1. As1 Cl3 F2 Rb2 in No. 2: r2SCAN+rVV10 electrons per atom (filled shells, Cl 3p) 5.6, band centre from the valence band top (filled shells, Cl 3p) -1.75 eV, electrons per atom (filled shells, F 2p) 5.6, band centre from the valence band top (filled shells, F 2p) -4.97 eV
2. B2 Fe1 Ru1 Y1 in No. 119: DFT (r2SCAN) electrons per atom (filled shells, Y 4d) 2.0, band centre from the Fermi level (filled shells, Y 4d) -3.09 eV, electrons per atom (filled shells, Fe 3d) 6.6, band centre from the Fermi level (filled shells, Fe 3d) -2.95 eV, electrons per atom (filled shells, Ru 4d) 7.2, band centre from the Fermi level (filled shells, Ru 4d) -3.29 eV
3. Ga3 Pt3 Y1 in No. 148: DFT (r2SCAN) electrons per atom (filled shells, Y 4d) 2.1, band centre from the Fermi level (filled shells, Y 4d) -3.21 eV, electrons per atom (filled shells, Pt 5d) 8.9, band centre from the Fermi level (filled shells, Pt 5d) -3.81 eV, electrons per atom (filled shells, Ga 4s) 1.1, band centre from the Fermi level (filled shells, Ga 4s) -7.11 eV
4. CeAcN2I in P21/m: r2SCAN+rVV10 electrons per atom (filled shells, Ce 5d) 1.9, band centre from the valence band top (filled shells, Ce 5d) -2.28 eV, electrons per atom (filled shells, Ce 4f) 1.0, band centre from the valence band top (filled shells, Ce 4f) -0.86 eV, electrons per atom (filled shells, Ac 6d) 1.5, band centre from the valence band top (filled shells, Ac 6d) -2.22 eV
5. Pd1 Rb2 S4 W1 in No. 70: r2SCAN+rVV10 electrons per atom (filled shells, Rb 4p) 6.0, band centre from the valence band top (filled shells, Rb 4p) -11.37 eV, electrons per atom (filled shells, Pd 4d) 9.1, band centre from the valence band top (filled shells, Pd 4d) -2.50 eV, electrons per atom (filled shells, W 5d) 4.8, electrons per atom (filled shells, S 3p) 4.7
6. Hf1 O6 Sb2 Tl2 in No. 12: r2SCAN+rVV10 electrons per atom (filled shells, Tl 6s) 1.8, band centre from the valence band top (filled shells, Tl 6s) -4.20 eV, electrons per atom (filled shells, Tl 6p) 0.8, band centre from the valence band top (filled shells, Tl 6p) -3.60 eV, electrons per atom (filled shells, Hf 5d) 1.7, band centre from the valence band top (filled shells, Hf 5d) -4.42 eV
7. Ga3 Ge2 La2 in No. 12: DFT (r2SCAN) electrons per atom (filled shells, La 5d) 2.1, band centre from the Fermi level (filled shells, La 5d) -2.56 eV, electrons per atom (filled shells, La 4f) 0.2, band centre from the Fermi level (filled shells, La 4f) -1.59 eV, electrons per atom (filled shells, Ga 4s) 1.0, band centre from the Fermi level (filled shells, Ga 4s) -6.92 eV
8. Al1 Cu1 Ga4 in No. 140: DFT (r2SCAN) electrons per atom (filled shells, Cu 3d) 9.6, band centre from the Fermi level (filled shells, Cu 3d) -4.29 eV, electrons per atom (filled shells, Ga 4s) 1.2, band centre from the Fermi level (filled shells, Ga 4s) -5.98 eV, electrons per atom (filled shells, Ga 4p) 2.0, band centre from the Fermi level (filled shells, Ga 4p) -4.29 eV
9. Al1 In1 Mg3 in No. 62: DFT (r2SCAN) electrons per atom (filled shells, In 5s) 1.6, band centre from the Fermi level (filled shells, In 5s) -5.65 eV, electrons per atom (filled shells, In 5p) 3.2, band centre from the Fermi level (filled shells, In 5p) -2.78 eV, electrons per atom (filled shells, Al 3p) 2.8, band centre from the Fermi level (filled shells, Al 3p) -3.11 eV
10. Bi1 In1 O6 Pt1 in No. 102: DFT (r2SCAN) electrons per atom (filled shells, In 5s) 0.5, band centre from the Fermi level (filled shells, In 5s) -5.88 eV, electrons per atom (filled shells, In 5p) 0.7, band centre from the Fermi level (filled shells, In 5p) -4.18 eV, electrons per atom (filled shells, O 2p) 4.9, band centre from the Fermi level (filled shells, O 2p) -3.37 eV
11. Au4 In1 Y1 in No. 65: DFT (r2SCAN) electrons per atom (filled shells, In 5p) 2.4, band centre from the Fermi level (filled shells, In 5p) -3.77 eV
12. Ga1 O3 V1 in No. 11: r2SCAN+U electrons per atom (filled shells, Ga 4s) 0.5, band centre from the valence band top (filled shells, Ga 4s) -6.89 eV, electrons per atom (filled shells, Ga 4p) 0.7, band centre from the valence band top (filled shells, Ga 4p) -4.90 eV, electrons per atom (filled shells, V 3d) 3.1, band centre from the valence band top (filled shells, V 3d) -2.22 eV
13. Zr3BBi in Cmcm: DFT (r2SCAN) electrons per atom (filled shells, Bi 6p) 3.6, band centre from the Fermi level (filled shells, Bi 6p) -3.32 eV
14. Cs2 Cu5 Se4 in No. 63: DFT (r2SCAN) electrons per atom (filled shells, Cs 5p) 6.0, band centre from the Fermi level (filled shells, Cs 5p) -9.19 eV, electrons per atom (filled shells, Cu 3d) 9.8, band centre from the Fermi level (filled shells, Cu 3d) -2.29 eV, electrons per atom (filled shells, Se 4p) 5.0, band centre from the Fermi level (filled shells, Se 4p) -3.29 eV
15. Br9 Cu2 K3 Ni1 in No. 12: r2SCAN+U+rVV10 electrons per atom (filled shells, K 3p) 6.0, band centre from the valence band top (filled shells, K 3p) -12.41 eV, electrons per atom (filled shells, Cu 3d) 9.6, band centre from the valence band top (filled shells, Cu 3d) -3.20 eV, electrons per atom (filled shells, Ni 3d) 8.3, band centre from the valence band top (filled shells, Ni 3d) -3.75 eV
16. LiZn2Mn3O8 in C2/m: r2SCAN+U electrons per atom (filled shells, Zn 3d) 9.9, band centre from the valence band top (filled shells, Zn 3d) -5.57 eV, electrons per atom (filled shells, Mn 3d) 4.8, band centre from the valence band top (filled shells, Mn 3d) -4.61 eV, electrons per atom (filled shells, O 2p) 5.1, band centre from the valence band top (filled shells, O 2p) -3.93 eV
17. La3 O1 Zn1 in No. 74: r2SCAN+rVV10 electrons per atom (filled shells, La 5d) 2.2, band centre from the Fermi level (filled shells, La 5d) -1.55 eV, electrons per atom (filled shells, La 4f) 0.1, band centre from the Fermi level (filled shells, La 4f) -2.19 eV, electrons per atom (filled shells, Zn 3d) 9.9, band centre from the Fermi level (filled shells, Zn 3d) -6.92 eV
18. KNa3Ag2As2 in Pm: DFT (r2SCAN) electrons per atom (filled shells, K 3p) 6.0, band centre from the valence band top (filled shells, K 3p) -14.17 eV, electrons per atom (filled shells, Ag 4d) 9.8, band centre from the valence band top (filled shells, Ag 4d) -4.23 eV, electrons per atom (filled shells, As 4s) 1.8, band centre from the valence band top (filled shells, As 4s) -9.82 eV
19. Ge4 Mn4 Sc3 in No. 71: DFT (r2SCAN) electrons per atom (filled shells, Sc 3d) 1.9, band centre from the Fermi level (filled shells, Sc 3d) -1.99 eV, electrons per atom (filled shells, Mn 3d) 5.7, band centre from the Fermi level (filled shells, Mn 3d) -2.97 eV, electrons per atom (filled shells, Ge 4s) 1.4, band centre from the Fermi level (filled shells, Ge 4s) -9.23 eV
20. Ir1 K2 O12 Ta3 in No. 166: DFT (r2SCAN) electrons per atom (filled shells, O 2p) 4.9, band centre from the Fermi level (filled shells, O 2p) -2.83 eV
21. Ge4SeS3 in Pm: r2SCAN+rVV10 electrons per atom (filled shells, Ge 4s) 1.7, band centre from the valence band top (filled shells, Ge 4s) -7.58 eV, electrons per atom (filled shells, Ge 4p) 2.1, electrons per atom (filled shells, Se 4p) 4.3, band centre from the valence band top (filled shells, Se 4p) -3.26 eV, electrons per atom (filled shells, S 3p) 4.4
22. Cs1 O8 Sn4 in No. 87: DFT (r2SCAN) electrons per atom (filled shells, Cs 5p) 5.9, band centre from the Fermi level (filled shells, Cs 5p) -10.41 eV, electrons per atom (filled shells, Sn 5s) 0.8, band centre from the Fermi level (filled shells, Sn 5s) -9.45 eV, electrons per atom (filled shells, Sn 5p) 0.9, band centre from the Fermi level (filled shells, Sn 5p) -7.38 eV
23. Co1 La4 O8 in No. 65: r2SCAN+U electrons per atom (filled shells, La 5d) 1.1, band centre from the valence band top (filled shells, La 5d) -2.54 eV, electrons per atom (filled shells, La 4f) 0.2, band centre from the valence band top (filled shells, La 4f) -1.71 eV, electrons per atom (filled shells, Co 3d) 6.9, band centre from the valence band top (filled shells, Co 3d) -3.67 eV
24. B1 Cu2 Mg2 Pd4 in No. 139: DFT (r2SCAN) electrons per atom (filled shells, Pd 4d) 9.4, band centre from the Fermi level (filled shells, Pd 4d) -3.65 eV, electrons per atom (filled shells, Cu 3d) 9.7, band centre from the Fermi level (filled shells, Cu 3d) -3.19 eV, electrons per atom (filled shells, B 2p) 2.6, band centre from the Fermi level (filled shells, B 2p) -5.04 eV
25. Al1 La5 S4 in No. 87: r2SCAN+rVV10 electrons per atom (filled shells, S 3p) 4.5, band centre from the Fermi level (filled shells, S 3p) -4.36 eV
26. Ce3 N8 Pu1 Sr4 in No. 166: DFT (r2SCAN) electrons per atom (filled shells, Ce 5d) 1.7, band centre from the valence band top (filled shells, Ce 5d) -2.30 eV, electrons per atom (filled shells, Ce 4f) 0.9, band centre from the valence band top (filled shells, Ce 4f) -1.32 eV, electrons per atom (filled shells, Pu 6d) 1.7, band centre from the valence band top (filled shells, Pu 6d) -2.36 eV
27. Cs2 Po3 Sn1 in No. 12: r2SCAN+rVV10 electrons per atom (filled shells, Cs 5p) 6.0, band centre from the valence band top (filled shells, Cs 5p) -8.70 eV, electrons per atom (filled shells, Sn 5s) 1.4, band centre from the valence band top (filled shells, Sn 5s) -7.32 eV, electrons per atom (filled shells, Sn 5p) 2.3, band centre from the valence band top (filled shells, Sn 5p) -3.50 eV
28. strontium hydride chloride (SrHCl) in No. 129: DFT (r2SCAN) electrons per atom (filled shells, H 1s) 1.7, band centre from the valence band top (filled shells, H 1s) -0.43 eV, electrons per atom (filled shells, Cl 3p) 5.8, band centre from the valence band top (filled shells, Cl 3p) -2.47 eV
29. CaRh2PdB in P4/mmm: DFT (r2SCAN) electrons per atom (filled shells, Rh 4d) 8.5, band centre from the Fermi level (filled shells, Rh 4d) -1.99 eV, electrons per atom (filled shells, Pd 4d) 9.3, band centre from the Fermi level (filled shells, Pd 4d) -3.10 eV, electrons per atom (filled shells, B 2p) 2.5, band centre from the Fermi level (filled shells, B 2p) -3.97 eV
30. Sn2Mo15S19 in P63/m: DFT (r2SCAN) electrons per atom (filled shells, Sn 5s) 1.9, band centre from the Fermi level (filled shells, Sn 5s) -6.26 eV, electrons per atom (filled shells, Sn 5p) 1.5, electrons per atom (filled shells, Mo 4d) 5.1, band centre from the Fermi level (filled shells, Mo 4d) -2.57 eV, electrons per atom (filled shells, S 3p) 4.5
31. ErPd2Sn in Fm-3m: DFT (r2SCAN) electrons per atom (filled shells, Sn 5p) 2.9, band centre from the Fermi level (filled shells, Sn 5p) -3.18 eV
32. La5Ni2Ga in I4/mcm: DFT (r2SCAN) electrons per atom (filled shells, La 5d) 2.3, band centre from the Fermi level (filled shells, La 5d) -1.50 eV, electrons per atom (filled shells, La 4f) 0.2, band centre from the Fermi level (filled shells, La 4f) -1.16 eV, electrons per atom (filled shells, Ni 3d) 8.8, band centre from the Fermi level (filled shells, Ni 3d) -1.93 eV